Simulation summary

- AsIn (space group Pa-3), temperature: 300, grain: 50: Boltzmann equation in PET-MAD, on a structure that the potential relaxed and DFT didn't average lattice thermal conductivity at 300 K for a grain size of 50 nm (BTE, machine-learning potential) 2.63 W/(m K)